DFT results

compound  space group  method  result
orthorhombic La2HfVN5  Cmc2_1  DFT (r2SCAN)  V 3d orbital occupancy per atom 3.2; mean energy of the filled vanadium 3d states measured from the valence band edge -3.08 eV; N 2p orbital occupancy per atom 4.0; mean energy of the filled nitrogen 2p states measured from the valence band edge -2.07 eV
tetragonal La5Cu4P4O4Cl2  I4/mmm  DFT (r2SCAN)  La 5d orbital occupancy per atom 1.5; band center ε_5d − EF of occupied La states -3.71 eV; La 4f orbital occupancy per atom 0.2; band center ε_4f − EF of occupied La states -2.80 eV; Cu 3d orbital occupancy per atom 9.7; band center ε_3d − EF of occupied Cu states -3.21 eV
orthorhombic Ca2NiCu2  Immm  DFT (r2SCAN)  Ni 3d orbital occupancy per atom 9.1; band center ε_3d − EF of occupied Ni states -1.32 eV; Cu 3d orbital occupancy per atom 9.8; band center ε_3d − EF of occupied Cu states -3.20 eV
La4IrIn2  C2/m  DFT (r2SCAN)  In 5s orbital occupancy per atom 1.2; band center ε_5s − EF of occupied In states -5.21 eV; In 5p orbital occupancy per atom 2.2; band center ε_5p − EF of occupied In states -1.13 eV
cubic BaU2N4  Fd-3m  DFT (r2SCAN)  N 2p orbital occupancy per atom 3.8; mean energy of the filled nitrogen 2p states measured from the valence band edge -2.83 eV
HfNbMnFe  P4mm  DFT (r2SCAN)  Fe 3d orbital occupancy per atom 6.9; band center ε_3d − EF of occupied Fe states -1.79 eV
orthorhombic Pb2CuUS5  Cmc2_1  DFT (r2SCAN)  U 5f orbital occupancy per atom 2.8; mean energy of the filled uranium 5f states measured from the valence band edge -1.34 eV; S 3p orbital occupancy per atom 4.5; mean energy of the filled sulfur 3p states measured from the valence band edge -2.87 eV
orthorhombic perovskite CaCoO3  -  r2SCAN+U  Co 3d orbital occupancy per atom 6.8; band center ε_3d − EF of occupied Co states -4.56 eV; O 2p orbital occupancy per atom 5.1; band center ε_2p − EF of occupied O states -2.35 eV